1. dissociative (e,2e) reaction of gas-phase GeFCl leading to neutral GeCl and the F⁺ ion: CCSD(T)//ωB97X-D3(BJ) (remark: not checked against measurements) thermochemical threshold energy at 0 K 22.77 eV
2. gas-phase dissociative ionization e⁻ + CuCl(CNMe) → Cu(CNMe)⁺ + Cl + 2 e⁻, CNMe: methyl isocyanide: B2GP-PLYP-D3(BJ)//ωB97X-D3(BJ) (remark: not checked against measurements) thermochemical threshold energy at 0 K 10.72 eV
3. gas-phase dissociative ionization e⁻ + ZnCl(NEt2) → Zn(NEt2) + Cl⁺ + 2 e⁻: r²SCAN-D4//ωB97X-D3(BJ) (remark: not checked against measurements) thermochemical threshold energy at 0 K 17.65 eV
4. dissociative (e,2e) reaction of gas-phase ZrCl3 leading to neutral ZrCl2 and the Cl⁺ ion: PBE0-D3(BJ)//ωB97X-D3(BJ) (remark: not checked against measurements) thermochemical threshold energy at 0 K 18.19 eV